PBEsol on r2SCAN geometries run on Cu (Fm-3m), Ge on Cu's site at the extrinsic stacking fault on (111) (remark: not checked against measurements) finished: segregation energy at the site closest to the fault plane (negative = bound) = -0.100 eV
r2SCAN (VASP) run on GaAs (F-43m), B on Ga's site at the extrinsic stacking fault on (111), charge 0 (remark: not checked against measurements) finished: segregation energy at the site closest to the fault plane (negative = bound) = 0.000 eV, segregation energy at the lowest-energy site near the fault (negative = bound) = -0.007 eV